crystal; case; method; remark; minimum Hf–O bond length [angstrom]; longest Hf–O bond length [angstrom]; Hf–O(ads) bond length [angstrom]
clean monoclinic HfO2(001) slab; "surface Hf atom (bonded to 6 O, and to O of the adsorbate; 1.1 Å below the adsorbate-free surface's top heavy atom) beside intact adsorbed Si(OEt)4, coverage 0.95 per nm²"; r²SCAN+rVV10; "the surface is metastable, as it has a lower form; partly dissociated, with a bond stretched by over 18%; at best metastable, as a reacted form is lower"; 2.03; 2.32; 2.32